Calculations on a neutral Cu vacancy (V_Cu) in tetragonal RuCuZn2 in P4/mmm (32 atoms/cell) with rMS-RPBEl yield a density of states within about 0.4 eV of the Fermi level of 0.407 states/eV per atom. Calculations on a P-for-Se substitution (P_Se) in monoclinic TeOSe in P2_1/m (1 in every 8 substituted) with PBEsol (remark: doubtful: it includes the strain energy of another functional's geometry) yield a substitution energy of 1.60 eV. With PET-OMat-S+D3(BJ) (machine-learned potential), we obtain for orthorhombic Sr2ZnAsSb in Cmc2_1 a shear modulus (Hill average) of 26.22 GPa, a Young's modulus (Hill average) of 63.58 GPa, a highest zone-centre vibration of the computed cell of 219.5 cm⁻¹, a Poisson's ratio (Hill average) of 0.212, a longitudinal speed of sound in a polycrystal of 3.794 km/s and a transverse speed of sound in a polycrystal of 2.293 km/s. With PBEsol+DMFT, we obtain for a Cu-for-Fe substitution (Cu_Fe) in tetragonal Fe2TlSe2 in I4/mmm (1 in every 10 substituted) a largest lasting moment of a d shell in the paramagnet of 2.861 μB and a largest instantaneous moment of a d shell of 2.989 μB.